DFT results

At the r2SCAN level, the Sn₂HgBi₂ (100) surface (P4/mbm, no. 127) (12.9-Å-thick slab) shows a density of electronic states g(E) within roughly 0.2 eV on either side of the Fermi level of 0.261 states/eV per atom.

According to HSE06, the (10-11) surface of Ca4Au2Ge (R-3m) (12.9 Å film) has a density of electronic states g(E) within roughly 0.2 eV on either side of the Fermi level of 0.363 states/eV per atom.

At the r2SCAN level, U₂SbN₂ (I4/mmm, no. 139) shows a density of electronic states g(E) within roughly 0.2 eV on either side of the Fermi level of 0.811 states/eV per atom, a DOS spin polarization near EF of 99.18 % and a max. atomic spin moment ms of 1.608 Bohr magnetons.

At the r²SCAN+SOC level, the MoRh (110) surface (P4/mmm, no. 123) (5.8-Å-thick slab) shows a density of electronic states g(E) within roughly 0.2 eV on either side of the Fermi level of 1.144 states/eV per atom.

According to HSE06, the (10-10) surface of ScPtNiGa (P63mc) (10.8 Å film) has a density of electronic states g(E) within roughly 0.2 eV on either side of the Fermi level of 0.387 states/eV per atom.

At the BEEF-vdW level, the TaW₅Mo (100) surface (Fmm2, no. 42) (7.9-Å-thick slab) shows a density of electronic states g(E) within roughly 0.2 eV on either side of the Fermi level of 0.874 states/eV per atom.

At the r²SCAN+rVV10 level, the (10-11) surface of NiSn (P6/mmm) (11.4 Å film) shows a density of electronic states g(E) within roughly 0.2 eV on either side of the Fermi level of 0.608 states/eV per atom.

At the r2SCAN level, the YSc₂S₃ (101̄0) surface (P3̄m1, no. 164) (6.4-Å-thick slab) shows a density of electronic states g(E) within roughly 0.2 eV on either side of the Fermi level of 0.735 states/eV per atom.

According to HISS, CaAg₄ZnGa₂ (R3̄m, no. 166) has a density of electronic states g(E) within roughly 0.2 eV on either side of the Fermi level of 0.273 states/eV per atom.

According to HSE06, the (110) surface of LaYInGa (P4mm) (5.2 Å film) has a density of electronic states g(E) within roughly 0.2 eV on either side of the Fermi level of 0.631 states/eV per atom.

According to PBEsol, IrRhNi2Al4 (R-3m) has a density of electronic states g(E) within roughly 0.2 eV on either side of the Fermi level of 0.564 states/eV per atom, a G_Hill of 37.78 GPa, an E_VRH of 106.5 GPa, a c11 of 313.8 GPa, a c12 of 157.0 GPa and a c13 of 119.9 GPa.

At the rev-vdW-DF2 level, the Ta₉Nb₂ (100) surface (C2/m, no. 12) (7.7-Å-thick slab) shows a density of electronic states g(E) within roughly 0.2 eV on either side of the Fermi level of 1.221 states/eV per atom.